First-principles data

[r²SCAN+rVV10] Ag3PSe4 (Pmn21, No. 31): surface selenium vacancy formation energy = 0.84 eV
[r²SCAN+D4] AsSe2 (C2, No. 5): surface selenium vacancy formation energy = 0.73 eV